Simulation summary

trigonal VReS₄ (P-3m1), under biaxial strain of +0.5% in the (0001) plane
functional: optB88-vdW
DOS within ~0.4 eV of E_F: 0.685 states/eV per atom
spin polarization near the Fermi level: -7.26 %
maximum local spin moment: 0.634 μB

Cs2AgYBr6 (Fm-3m)
functional: DFT-PBE
remark: without LO-TO splitting
top zone-centre optical mode: 191 cm^-1

tetragonal HfZrSi₂O₈ (I-4m2), (110) biaxial strain, ε_∥ = -4.5%, ε_⊥ = 0
functional: DFT-PBE
harmonic average of the effective mass of holes over crystal directions: 2.191 m_0

trigonal Ga₂Al₄NSb₅ (P3m1)
functional: DFT-PBEsol
DOS within ~0.4 eV of E_F: 0.163 states/eV per atom

hexagonal B₂NSb (P-6m2), lattice parameters set to B₂NAs values
functional: rVV10
average nearest-neighbor distance: 1.767 Å
mean Sb-site bond distance (CN = 3): 1.767 Å

Mg3Bi2S2Cl8 (C2/m)
functional: PBE+D3(BJ)
effective mass of electrons: 0.94 m_0

orthorhombic HfTi₃Se₈ (Cmmm)
functional: MACE-MPA-0 (machine-learned potential)
lowest optical-branch frequency at the BZ center (negative for an imaginary mode): -53.95 cm^-1

orthorhombic V₂MnO₃F₃ (Pmn2₁)
functional: PBE+U
E_form: -2.70 eV per atom

trigonal Mg₂ZnO₃ (P-3m1), +0.8% [0001] uniaxial strain
functional: DFT-r2SCAN
effective mass of electrons: 0.33 m_0

tetragonal Ho₄Co₃Ga₁₆ (P4/mmm)
functional: DFT-PBE
E_form: -0.50 eV per atom

tetragonal TiNbO₄ (I-4m2)
functional: MACE-MPA-0 (machine-learned potential)
atomic volume: 12.5 Å³ per atom

rhombohedral WMoN₂ (R3), under biaxial strain of -1.2% in the (11-20) plane
functional: DFT-PBEsol
DOS within ~0.4 eV of E_F: 0.436 states/eV per atom
strain energy: 7.106 meV/atom
direction-averaged in-plane stress σ_ip (positive for tension): -9.648 GPa